First-principles data

compound, symmetry, theory, mean distance from the Ti site to its 8 nearest neighbours [Å]
monoclinic Ti₂IClBr₄, Pm, r²SCAN+D3(BJ), 2.677
monoclinic TaTiMo₂, C2/m, DFT (r2SCAN), 2.767
TiSe2I2, C2/m, HSE06+D3, 2.753